* clean NiSi(010) (Pnma setting, b the shortest axis), Se atom (bonded to 2 H, and to Ni of the surface) of intact adsorbed H2Se, coverage 0.89 per nm²: PBEsol ΔSCF on r2SCAN+rVV10 geometries (remark: not checked against measurements; the thin slab distorts; the surface is metastable, as it has a lower form; at best metastable, as a reacted form is lower) ΔBE(Se 3d5/2) vs. Se bonded to 2 H in gas-phase H2Se, after adding the work function Φ of the adsorbate-free surface -1.78 eV
* clean Si(100)-p(2×2) with buckled dimers, Se atom (in HSe; bonded to H, and to Si of the surface) of reacted H2Se (split into HSe (on Si) and H (on Si)), coverage 0.85 per nm²: PBEsol ΔSCF on r2SCAN+rVV10 geometries (remark: not checked against measurements; other products may be lower) XPS chemical shift of Se 3d5/2 vs. Se bonded to 2 H in H2Se(g) -2.92 eV
* hydroxylated (-111) face of monoclinic-phase HfO2 bearing 2.3 terminal and 2.3 bridging OH groups per square nanometer, Se atom (in HSe; bonded to H, and to Hf of the surface; accepting an H bond from O) of reacted H2Se (split into HSe (on Hf) and H (on O)), coverage 0.76 per nm²: PBEsol ΔSCF on r2SCAN+rVV10 geometries (remark: not checked against measurements; other products may be lower) XPS chemical shift of Se 3d5/2 vs. Se bonded to 2 H in H2Se(g) -3.38 eV